r2SCAN predicts that Th5SiS4 (space group Immm) has a root mean square Fermi velocity of 5.72 10⁵ m/s, a plasma frequency for light polarized along a of 4.62 eV, a plasma frequency for light polarized along b of 4.61 eV and an unscreened plasma frequency along c of 4.18 eV.
r2SCAN predicts that BaPdSn (space group P21/c) has a root mean square Fermi velocity of 4.47 10⁵ m/s, a plasma frequency for light polarized along a of 2.40 eV, a plasma frequency for light polarized along b of 1.69 eV and an unscreened plasma frequency along c of 2.24 eV.
r2SCAN gives anti-rutile dititanium nitride a root mean square Fermi velocity of 4.02 10⁵ m/s, a plasma frequency for light polarized along a of 3.14 eV, a plasma frequency for light polarized along b of 3.14 eV and an unscreened plasma frequency along c of 5.19 eV.
r2SCAN predicts that SiTi2 (space group I4/mcm, tetragonal) has a root mean square Fermi velocity of 3.60 10⁵ m/s, a plasma frequency for light polarized along a of 2.56 eV, a plasma frequency for light polarized along b of 2.56 eV and an unscreened plasma frequency along c of 3.88 eV.
r2SCAN predicts that P4Ru6Zr (space group P-6m2, hexagonal) has a root mean square Fermi velocity of 3.33 10⁵ m/s, a plasma frequency for light polarized along a of 2.16 eV, a plasma frequency for light polarized along b of 2.16 eV and an unscreened plasma frequency along c of 3.92 eV.
r2SCAN gives Li2Cu3Ge (space group R-3m) a root mean square Fermi velocity of 7.49 10⁵ m/s, a plasma frequency for light polarized along a of 4.91 eV, a plasma frequency for light polarized along b of 4.91 eV and an unscreened plasma frequency along c of 7.88 eV.
r2SCAN predicts that GeSY2 (space group R-3m, rhombohedral) has a root mean square Fermi velocity of 5.59 10⁵ m/s, a plasma frequency for light polarized along a of 2.54 eV, a plasma frequency for light polarized along b of 2.54 eV and an unscreened plasma frequency along c of 2.11 eV.
r2SCAN predicts that Al3Au3Sr (space group Pmmn, orthorhombic) has a root mean square Fermi velocity of 7.73 10⁵ m/s, a plasma frequency for light polarized along a of 5.83 eV, a plasma frequency for light polarized along b of 4.61 eV and an unscreened plasma frequency along c of 3.40 eV.
r2SCAN gives Ir4NaSb12 (space group Im-3, cubic) a root mean square Fermi velocity of 3.10 10⁵ m/s, a plasma frequency for light polarized along a of 1.80 eV, a plasma frequency for light polarized along b of 1.80 eV and an unscreened plasma frequency along c of 1.80 eV.
r2SCAN gives Sc2GaSi (space group P21/m) a root mean square Fermi velocity of 3.85 10⁵ m/s, a plasma frequency for light polarized along a of 2.83 eV, a plasma frequency for light polarized along b of 5.06 eV and an unscreened plasma frequency along c of 2.41 eV.
r2SCAN predicts that Cu4Ni3 (space group I4/mmm, tetragonal) has a root mean square Fermi velocity of 5.17 10⁵ m/s, a plasma frequency for light polarized along a of 6.24 eV, a plasma frequency for light polarized along b of 6.24 eV and an unscreened plasma frequency along c of 5.76 eV.
r2SCAN predicts that Hf3LiN4 (space group I4/mmm, tetragonal) has a root mean square Fermi velocity of 9.07 10⁵ m/s, a plasma frequency for light polarized along a of 5.39 eV, a plasma frequency for light polarized along b of 5.39 eV and an unscreened plasma frequency along c of 4.13 eV.
r2SCAN gives MoScSi (space group P4/nmm, tetragonal) a root mean square Fermi velocity of 4.01 10⁵ m/s, a plasma frequency for light polarized along a of 4.58 eV, a plasma frequency for light polarized along b of 4.58 eV and an unscreened plasma frequency along c of 3.34 eV.
r2SCAN gives Co2LiS4 (space group Fd-3m, cubic) a root mean square Fermi velocity of 1.71 10⁵ m/s, a plasma frequency for light polarized along a of 2.02 eV, a plasma frequency for light polarized along b of 2.02 eV and an unscreened plasma frequency along c of 2.02 eV.
r2SCAN predicts that Zr4Ni2N (space group Fd-3m) has a root mean square Fermi velocity of 1.92 10⁵ m/s, a plasma frequency for light polarized along a of 1.90 eV, a plasma frequency for light polarized along b of 1.90 eV and an unscreened plasma frequency along c of 1.90 eV.
r2SCAN gives BiRhSr (space group P21/c, monoclinic) a root mean square Fermi velocity of 3.86 10⁵ m/s, a plasma frequency for light polarized along a of 2.27 eV, a plasma frequency for light polarized along b of 1.92 eV and an unscreened plasma frequency along c of 1.82 eV.